Ta₃NbCo₁₂ (Cmmm), neutral V_Ta defect (site 2 of 2), 32-atom host supercell | PBEsol | average outward movement of the atoms coordinating the defect site: -0.105 Å | largest displacement of a host atom: 0.115 Å
Cu₂Si (P6̄2m), neutral V_Si defect (site 2 of 2), 27-atom host supercell | r2SCAN | average outward movement of the atoms coordinating the defect site: -0.123 Å | largest displacement of a host atom: 0.656 Å